Crystal; Symmetry; System; Method; Remark; Net spin moment of the cell [μB]; Largest spin moment on one atom [μB]
indium monotelluride; -; Cd dopant on an In site (CdIn) in a sheet, sublattice concentration 1/18; DFT (PBEsol); doubtful; 0.500; 0.038
cubic Al4Sb3P; #215; Ge dopant on a Sb site (GeSb), sublattice concentration 1/12; DFT (PBE); doubtful; 0.198; 0.025
tetragonal RuCo3Al4; #123; neutral Co-on-Al antisite (CoAl) (14-fold site), 32 atoms/cell; DFT (PBEsol); doubtful; 2.334; 1.321
rhombohedral bismuth ferrite; #161; neutral Bi-on-Fe antisite (BiFe), 30 atoms/cell; r2SCAN meta-GGA; -; 5; 3.766
orthorhombic Li4Cl3Br; #65; S dopant on a Cl site (SCl) (site 2 of 2), sublattice concentration 1/12; RPBE; -; 1; 0.687
rhombohedral W2S3Te; #160; Ga dopant on a W site (GaW) (next to 3 S and 3 Te), sublattice concentration 1/8; PBE+D3(BJ); doubtful; 0.402; 0.139
orthorhombic lead chloride; -; Sb dopant on a Pb site (SbPb), 25% Sb-doped; DFT (PBE); doubtful; 0.200; 0.062
Bi2InSbTe6; -; neutral missing Bi atom (VBi) (site 1 of 2) in a sheet, 20 atoms/cell; DFT (PBEsol); doubtful; 0.312; 0.029